Calculated properties

According to HSE06 on r2SCAN geometries, heavily carbon-doped AlAs (F-43m, 1.4×10²¹ dopant atoms/cm³ on 6.25% of the arsenic sites) (regularly spaced neutral dopants, constrained to the pristine r2SCAN cell, no SO coupling) (remark: not checked against measurements) has an rms hole–defect scattering matrix element of the dopant multiplied by supercell volume Ω, for q = 0.78 Å⁻¹ at 0.18 eV from the valence band maximum of 71 eV Å³.

According to r2SCAN, Si3Ge (P-4m2) with Ga on 0.521% of the Si sites (1.9×10²⁰ cm⁻³) (ordered alloy, periodic array of neutral dopants, site beside 2 Si and 2 Ge, at the undoped r2SCAN lattice, site symmetry mm2, no spin-orbit coupling) (remark: not checked against measurements; another form is close in energy, and other methods may prefer it) has an rms hole–defect scattering matrix element of the dopant multiplied by supercell volume Ω, for q = 0.40 Å⁻¹ at 0.08 eV from the valence band maximum of 230 eV Å³.